We ran HSE06 hybrid DFT on an interstitial F atom (F_i) in cubic cadmium(II) telluride and found that its shortest F–Te bond length, q = +1 is 2.09 Å.